{"formula": "bare Pt(111)", "case": "one impact of a neutral 6.8 eV Xe atom, incident at 30° from the normal, on a line that passes 1.38 Å from Pt at the top and 1.86 Å from Pt at the top, slab at 0 K", "xc": "r²SCAN molecular dynamics", "remark": "one trajectory, not a mean", "maximum penetration depth of Xe below the topmost surface atom (negative if above it) [Å]": -1.84, "smallest projectile–Pt internuclear distance during the collision [Å]": 2.14, "maximum recoil energy of any Pt target atom [eV]": 1.81}